crystal, case, method, In-Cl bond distance (bond that forms during the reaction) [Å], Mayer bond order of the In–Cl bond formed in the reaction
an intermediate of the gas-phase ligand exchange NiCl2 + In(CH3)3 → Ni(CH3)Cl + In(CH3)2Cl, "triplet, with both the old and the new bonds", ωB97X-D3(BJ), 2.58, 0.36